Simulation summary

DFT (r2SCAN) run on Y2Ni2PbBi (space group P-4m2) finished: formation energy = -0.6 eV per atom
DFT (r2SCAN) run on BaLa2Cu6 (space group P6/mmm) finished: formation energy = -0.1 eV per atom
r2SCAN+U run on wurtzite cobaltous oxide finished: formation energy = -1.2 eV per atom [experiment: CoO (cubic, Fm-3m): formation enthalpy -239.3 kJ/mol (298 K)]
r2SCAN+rVV10 run on CaLaI₅ (space group P2/m) finished: formation energy = -1.7 eV per atom